Si$_3$Sn (space group P$\bar{4}$m2), +1.6% isotropic strain within the (001) plane by LDA => computed smallest valence-to-conduction band gap at the same k-point 0.338 eV
cubic AlLaO$_3$ (space group Pm$\bar{3}$m), ε_[110] = +1%, uniaxial by PBE0@PBE => computed smallest valence-to-conduction band gap at the same k-point 5.912 eV; vs measured: unstrained AlLaO3 (perovskite, R-3c): band gap 5.6 eV